Computed values

We ran harmonic transition-state theory on r2SCAN+rVV10//rev-vdW-DF2 on the reaction CF2C(O)O* → CFC(O)O* + F* on Ir(100) (remark: the same calculation in rev-vdW-DF2 missed its lab check on barriers) and found that its decadic logarithm of the forward rate coefficient in s⁻¹ at 200 °C is 5.5, its decadic logarithm of the forward rate coefficient in s⁻¹ at 300 °C is 7.0, its decadic logarithm of the forward rate coefficient in s⁻¹ at 400 °C is 8.0 and its log10 kb (s⁻¹ per site, unit coverages) at 300 °C is 0.6.

When an In atom (with a share of the trapped electrons; neighbours O at 2.11, 2.16, 2.20 and 2.21 Å; nearest metal In at 2.71 Å; 2.74 Å from the defect) at interstitial H (charge -1; as a hydroxyl; nearest metals Zn at 2.4 Å, Zn at 2.7 Å, In at 2.7 Å, In at 2.9 Å and In at 2.9 Å) in amorphous multicomponent oxide with In, Ga and Zn cations in a mole ratio of 3:1:1 is calculated with r2SCAN meta-GGA (remark: a learned potential made the glass; metals trap two of the electrons, and in HSE06 such forms are almost never as stable as charge +1; includes a lasting rearrangement of the glass), the ns(defect) − ns(no defect) within the same atom's sphere is 0.09.

We ran r2SCAN+rVV10 on cubic rocksalt (B1) AlN with gallium and yttrium substituting 16.7% and 16.7% of the cations, respectively (cell and ions relaxed to zero stress, single Al32Ga8Y8N48 SQS cell) (remark: not checked against measurements) and found that its a-axis length is 4.251 Å.

When Sc/H co-substituted polar orthorhombic Hf0.5Zr0.5O2, Sc at 6.25% of the cation sublattice and H at 3.12% of the anion sublattice (cell and ions relaxed to zero stress, single Hf15Zr15Sc2O62H2 SQS cell) is calculated with r2SCAN meta-GGA (remark: not checked against measurements), the polycrystalline bulk modulus in the Hill approximation is 210 GPa and the VRH shear modulus is 108 GPa.

When the reaction Ru(chd)(CO)2* → Ru(chd)(CO)* + CO* on Ru(10-11) (chd: 1,3-cyclohexadiene) is calculated with harmonic transition-state theory on rev-vdW-DF2 (remark: this method missed its lab check on barriers; an adsorbate's ring lies on the surface, and has nearly left its metal; no saddle was found on the path), the log10 kb (s⁻¹ per site, unit coverages) at 300 °C is 5.7.

When a chlorine atom occupying a carbon lattice site adjacent to a silicon vacancy (Cl_{C}–V_{Si}) in 4H-SiC (lowest-energy configuration for each charge state) is calculated with HSE06 hybrid DFT (remark: the spin is unsure; not checked against measurements), the formation enthalpy change ΔHf of the defect (q = +1, EF = E_VBM) at -1.5% hydrostatic volumetric strain is 158 meV, the formation enthalpy change ΔHf of the defect (q = +1, EF = E_VBM) at +1.5% hydrostatic volumetric strain is -168 meV, the E_form(ε_biax = -2%) − E_form(ε_biax = 0), (001) plane, q = +1, EF = EV is 404 meV, the E_form(ε_biax = +2%) − E_form(ε_biax = 0), (001) plane, q = +1, EF = EV is -345 meV, the ΔE_form (-1% strain, uniaxial stress ∥ [100], q = +1, EF at VBM, most stable orientation) is 130 meV and the ΔE_form (+1% strain, uniaxial stress ∥ [100], q = +1, EF at VBM, most stable orientation) is -64 meV.

We ran HISS on O-deficient site (V_O) with added S close to the a-HfO2/a-In3GaZn2O8 interface (0.5 Å deep in a-In3GaZn2O8, measured from interface 1) (remark: one site in one model; a lower structure may be missing; includes a wider rearrangement of the stack; not checked against measurements) and found that its energy of the passivation reaction exchanging atoms with orthorhombic S8 (negative if exothermic), Fermi energy at mid-gap of amorphous In3GaZn2O8 is -2.28 eV and its passivation energy, H2S in and H2 out, exothermic < 0, Fermi level at amorphous In3GaZn2O8 mid-gap is -1.78 eV.

When a strontium atom occupying a hafnium lattice site adjacent to a tantalum atom occupying a hafnium lattice site (Sr_{Hf}–Ta_{Hf}) in m-HfO2 (lowest-energy configuration for each charge state) is calculated with DD-r2SCAN (remark: the supercell may bias an open shell's anisotropy; not checked against measurements), the P_min (q = -2, EF at VBM), lowest principal value of the elastic dipole tensor Pij (P > 0 for expansion) is 11.1 eV, the intermediate principal value of the elastic dipole tensor (positive = expansive) for charge state -2, Fermi level at the VBM is 15.4 eV and the maximum eigenvalue of the elastic dipole tensor Pij for q = -2 and EF = E_VBM (positive = expansive) is 24.6 eV.

We ran ωB97M-V/SMD//B3LYP-D4 on the third transition state in the aqueous cleavage of the Si-H bond of SiH(NH2)2-H (a cluster model of hydrogen-rich nitride or polysilazane) by OH⁻ (3 further explicit waters, etchant at 1 mol/L, associative path; at this point: H transfer) and found that its IAO net charge q(Si) of the central atom is 1.54 e and its IAO charge on the leaving H is -0.43 e.

When an In atom (bonded to 6 O; to 5 O without the defect; 3.40 Å from the defect) at an O vacancy (charge +2; the missing O was bonded to 4 Zn; nearest metals Zn at 1.5 Å, Zn at 1.9 Å, Zn at 2.8 Å, Zn at 2.9 Å and Zn at 3.0 Å) in amorphous In-Zn oxide (In:Zn = 1:3) is calculated with HSE06 on r2SCAN geometries (remark: such values missed their lab check, which had only other elements; a learned potential made the glass; includes a lasting rearrangement of the glass), the ¹¹⁵In nuclear quadrupole coupling constant (C_Q) is -231 MHz.

We ran RPBE//r2SCAN+rVV10 on the reaction O-Si(NCO)3* + NH3 → O-Si(NCO)2(NH2)* + HNCO (co-reactant's ligand exchange; following O-H* + Si(NCO)4 → O-Si(NCO)3* + HNCO; the grafted Si is bonded to one O of the surface) on α-cristobalite SiO2(101) slab with 4.9 single Si–OH groups per square nanometer of surface (computational cell spanning 1.63 nm^2) (remark: not checked against measurements; the reference surface relaxed to a lower form) and found that its E_ads before reaction (negative = bound) is -0.08 eV and its reaction energy from separated reactants to separated products at the most favorable site found is 0.03 eV.

We ran a mean-field microkinetic model on RPBE//rev-vdW-DF2 (worse than guessing on published processes) on thermal ALD of NiSi2 on Si-terminated NiSi2(111) from Ni(EtCp)2, then SiH2Cl2 (doses: 10 Pa for 2 s then 100 Pa for 10 s, with 5 s purges) (remark: this model missed its lab check; growth from the precursor alone may be false; the model has no sink for the precursor's carbon, so any that stays limits growth; saturation is unsure, as dense layers rebuild the surface; no growth of NiSi2; that may be false, as this functional puts deposition too far uphill) and found that its net growth per cycle (GPC) of Ni at 100 °C is 0.00 atoms/nm², its net growth per cycle (GPC) of Si at 100 °C is 0.00 atoms/nm², its net growth per cycle (GPC) of Ni at 200 °C is 0.00 atoms/nm², its net growth per cycle (GPC) of Si at 200 °C is 0.00 atoms/nm², its net growth per cycle (GPC) of Ni at 300 °C is 0.00 atoms/nm² and its net growth per cycle (GPC) of Si at 300 °C is 0.00 atoms/nm².

When a hafnium atom occupying an aluminum lattice site adjacent to a zinc atom occupying an aluminum lattice site (Hf_{Al}–Zn_{Al}) in corundum (Al2O3) (charge -1, spin 1/2, about C1 symmetry, nucleus: Al with 6 O at 1.85 to 2.00 Å, 3.52 Å from the atom with the most spin) is calculated with HSE06 hybrid DFT (remark: the isotropic part lacks core polarization), the smallest-magnitude principal component of A(²⁷Al) is 23.6 MHz, the aluminum-27 A-tensor principal value ranked second by magnitude is 23.9 MHz and the largest-magnitude principal value of the ²⁷Al hyperfine tensor is 27.9 MHz.

When the reaction Si2H6* → 2 SiH3* on Si-terminated NbSi2(10-12) precovered with 6.5 Br per nm² (periodic surface cell of 1.53 square nanometres) is calculated with r2SCAN+rVV10//rev-vdW-DF2 (remark: the same calculation in rev-vdW-DF2 missed its lab check on clean surfaces' barriers; the surface itself rearranges; an adsorbed state may be short-lived; the layer rearranges into a higher form than its reference, and a lower one may exist; only an estimate, as no saddle converged), the activation energy from the adsorbed reactant is 1.80 eV.

We ran ωB97M-V/SMD//B3LYP-D4 on the second transition state in the aqueous cleavage of the Ge-N bond of Ge(OH)3-NHGeH3 (a cluster model of germanium oxynitride) by H2O2 (keeping its O-O bond) (3 further explicit waters, etchant at 1 mol/L, associative path; at this point: Ge-O forms and 3 H transfers) and found that its Wiberg bond order between the central Ge and the leaving N is 0.46, its IAO net charge q(Ge) of the central atom is 1.64 e, its IAO charge on the leaving N is -0.85 e and its Ge-O Wiberg bond order (forming bond) is 0.44.

When the polar Pca2₁ phase of HfO2 with 12.5 cat.% La and compensating vacancies on 3.12% of O sites (εxx = εyy = +2% referred to the polar phase's (001) plane, this phase's own lowest-energy orientation, one SQS realization, Hf28La4O62) is calculated with r2SCAN+rVV10, the volume/cation is 35.19 Å³ and the average in-plane stress (positive = tensile, negative = compressive) is 4.6 GPa.

We ran DD-PBE0 on r2SCAN+rVV10 geometries on rock-salt BaO with 4 Ca for Ba in 16 formula units (one quasi-random cell, stress-free, space group P1) (remark: not checked against measurements) and found that its theoretical Eg is 4.15 eV.

When the gas-phase protolysis Cu(acac)2 + H2O2 → Cu(acac)(OOH) + Hacac (Hacac: acetylacetone (enol), acac: acetylacetonate) is calculated with ωB97X-D3(BJ), the entropy of reaction at 298 K and 1 bar is 34.4 J/(mol K) and the zero-point energy correction to the reaction enthalpy is 1.4 kJ mol⁻¹.

When an O atom (bonded to 3 In; 3.31 Å from the defect) at an O vacancy (charge +2; the missing O was bonded to 3 In; nearest metals In at 2.3 Å, In at 2.4 Å, In at 3.3 Å, In at 3.4 Å and In at 4.0 Å) in In2O3 (amorphous) is calculated with r2SCAN meta-GGA (remark: not checked against measurements; a learned potential made the glass; includes a lasting rearrangement of the glass; without the cell's charged background, about 0.2 eV higher per unit of positive charge; with the core hole its sign may differ), the initial-state ΔBE(O 1s) vs. the O mean in the defect-free film is -0.22 eV and the initial-state chemical shift of the O 1s XPS binding energy from the same atom's defect-free value is 0.15 eV.

When a cadmium atom occupying a gallium lattice site adjacent to a gallium vacancy (Cd_{Ga}–V_{Ga}) in GaP (lowest-energy configuration for each charge state) is calculated with r2SCAN meta-GGA (remark: the pair may not be bound; not checked against measurements), the P_min (q = -4, EF at VBM), lowest principal value of the elastic dipole tensor Pij (P > 0 for expansion) is -1.8 eV, the intermediate principal value of the elastic dipole tensor (positive = expansive) for charge state -4, Fermi level at the VBM is -0.9 eV and the maximum eigenvalue of the elastic dipole tensor Pij for q = -4 and EF = E_VBM (positive = expansive) is -0.1 eV.

When AlH3Cl* → AlH2Cl* + H* on the Al-terminated NiAl(100) surface is calculated with rev-vdW-DF2 (remark: this method puts whole depositions too far uphill), the reaction energy for separately adsorbed reactants and products is 0.01 eV.

We ran r2SCAN+rVV10 on a polar o-phase (Pca21) ZrO2 (111) film with 5 layers of metal ions and vacuum on both sides (polar along c, each face carrying 4 × 2 F in place of 4 O per 46 Å²) (remark: not checked against measurements) and found that its deviation of the cation interplanar spacing d_1,2 from its bulk value (planes indexed from the surface with positive polarization charge) is 8.2 %, its deviation of the cation interplanar spacing d_2,3 from its bulk value (planes indexed from the surface with positive polarization charge) is 0.2 %, its deviation of the cation interplanar spacing d_3,4 from its bulk value (planes indexed from the surface with positive polarization charge) is 0.9 % and its deviation of the cation interplanar spacing d_4,5 from its bulk value (planes indexed from the surface with positive polarization charge) is 15.8 %.

We ran r2SCAN+rVV10 on the reaction GeH3Cl(g) → GeH3* + Cl* (dissociative adsorption) at two bonded surface atoms (bare Ge and bare Ge) on H-covered Ge(110) surface, apart from the reacting sites (1.36 nm² simulation cell) and found that its d(Ge–Ge) at the TS (bond formed) is 3.01 Å, its d(Cl–Ge) at the TS (bond formed) is 2.41 Å, its d(Ge–Cl) at the TS (bond cleaved) is 2.44 Å and its lower bound on the imaginary frequency of the transition state is 167 cm^-1.

We ran HSE06 hybrid DFT on a calcium atom occupying a gallium lattice site adjacent to a nitrogen vacancy (Ca_{Ga}–V_{N}) in GaN (charge +1, spin 1/2, about Cs symmetry, nucleus: Ca with 3 N at 2.21 to 2.25 Å, part of the defect, 3.21 Å from the atom with the most spin) (remark: the isotropic part lacks core polarization) and found that its isotropic hyperfine coupling constant a_iso of ⁴³Ca is -40.8 MHz and its anisotropic ⁴³Ca hyperfine constant b (A∥ = a + 2b) is -5.34 MHz.

When the gas-phase abstraction Rh(MeCp)(chd) + Br → Rh(cyclo[C(CH2)CHCHCHCH])(chd) + HBr (chd: 1,3-cyclohexadiene) is calculated with PBE0-D3(BJ)//ωB97X-D3(BJ) (remark: the same calculation in ωB97M-V missed its lab check on transition metals' reaction enthalpies), the molar reaction enthalpy ΔrH at T = 298 K is 10.0 kJ mol⁻¹.

We ran r2SCAN molecular dynamics on one impact of a neutral 75 eV Ar atom on Si(100)-(2×1) surface with all dimers doubly occupied by Cl (one per dimer atom) (normally incident, offset 0.1 Å from the centre of the widest interatomic gap at the top, straight-line path 1.90 Å from one Si 1.2 Å below the top and 0.15 Å from a second Si 2.5 Å below the top, Ts = 0 K, depth positive into the host from its highest atom, negative above) (remark: one trajectory, not a mean) and found that its projectile KE after 0.7 fs is 75.03 eV, its projectile KE after 4.1 fs is 74.97 eV, its projectile KE after 7.5 fs is 74.66 eV, its projectile KE after 10.9 fs is 73.95 eV, its projectile KE after 14.4 fs is 73.40 eV and its projectile KE after 17.8 fs is 73.65 eV.

We ran PBEsol ΔSCF on HSE06 geometries on an added F atom (bonded to 1 Si at 1.66 Å and 2 La at 2.67 to 2.68 Å; at the SiO2/HfO2 interface nearest the channel's upper face) at an O vacancy with added F (charge +1; at the SiO2/HfO2 interface nearest the channel's upper face) in a stack of La-doped HfO2/SiO2 dielectric stack on the (001) surface of silicon (remark: atoms' shifts narrowly missed their lab check; one small model of the interface; a final state kept from drawing electrons into an empty level) and found that its F 1s BE (vs. Si VBM, calibrated to one measured peak) is 687.87 eV.

When wz-Zn0.67Mg0.33O with Si and compensating vacancies on 4.17% and 4.17% of the cation lattice sites, respectively (cell and ions relaxed to zero stress, single Zn28Mg16Si2O48 SQS cell) is calculated with HSE06 hybrid DFT (remark: not checked against measurements), the √(C33^D/ρ) is 6.49 km/s.

When wurtzite AlN alloyed with Mg and Zr at 16.7% and 16.7% of the cation sites, respectively ((0001) film, -1% biaxial strain, one Al32Mg8Zr8N48 SQS) is calculated with r2SCAN+rVV10, the average Bader charge of N is -2.33 e.

We ran B3LYP-D4/C-PCM with 12 explicit outer waters on aqueous [Ru(C2H8N2)2(H2O)2]²⁺ (octahedral, singlet, ligand bound by 4 amine N; ligand, in any protonation state: ethylenediamine) and found that its mean coordination bond length ⟨Ru–N(amine)⟩ is 2.127 Å, its mean Ru–O(H2O) bond length is 2.194 Å, its number of H-bonds donated to outer-shell waters is 6 and its H-bond count with outer waters (solute as acceptor) is 2.

When a chromium atom occupying a rhodium lattice site (Cr_{Rh}) in orthorhombic RhSi (#62) is calculated with RPBE on r2SCAN geometries (remark: not checked against measurements), the Cr impurity formation energy, referenced to bulk Cr and bulk Rh is 1.52 eV.

We ran PBEsol ΔSCF on HSE06 geometries on an In atom (bonded to 5 O at 2.13 to 2.23 Å; 4.7 Å from the defect's centre; 6.1 Å into the amorphous In2O3 from the other interface) at N on O's site with added H (charge +6; 4.6 Å into the amorphous In2O3 from the interface) in a stack of HfO2 on In2O3 (both amorphous) (remark: atoms' shifts narrowly missed their lab check; one small model of the interface; includes a wider rearrangement of the stack; an unsure alignment; atoms move off their sites) and found that its In 3d binding energy shift relative to the average inside the defect-free amorphous In2O3 is 0.73 eV, its initial-state contribution to the In 3d core-level shift relative to the mean line position inside defect-free amorphous In2O3 is 0.79 eV and its total minus initial-state In 3d BE shift, both measured from the mean line inside the amorphous In2O3 with the defect absent is -0.06 eV.